First-principles data

SiCl* → Cl* + Si* on Co(0001) | optB88-vdW//rev-vdW-DF2 (remark: the same calculation in rev-vdW-DF2 missed its lab check) | activation barrier from the adsorbed reactant: 0.47 eV
the reaction CH3C(CH)OH* → CH3C(C)OH* + H* on Ru/Si-terminated CsCl-type RuSi(110) | optB88-vdW//rev-vdW-DF2 (remark: the same calculation in rev-vdW-DF2 missed its lab check) | activation barrier from the adsorbed reactant: 0.23 eV